First-principles data

| formula | case | theory | remark | Bader charge of the reacting Ta atom at the transition state [e] | Bader charge of the reacting N atom at the transition state [e] | Bader charge of the reacting Mo atom at the transition state [e] | Bader charge of the reacting Cl atom at the transition state [e] |
|---|---|---|---|---|---|---|---|
| amorphous Ta₂O₅ film surface with an areal OH density of 4.7/nm² | reaction [C6H6N]* + MoCl5 → Cl* + [C6H6N]MoCl4 at a full inhibitor layer of aniline (bound by aniline + OH* → C6H6N* + H2O; 3.9 per nm²), less one molecule per cell,, 1.27 nm² cell | r2SCAN+rVV10 | an unconfirmed saddle; one patch of a glass that a learned potential made; the slab has a lower form | 2.94 | -1.33 | 1.90 | -0.61 |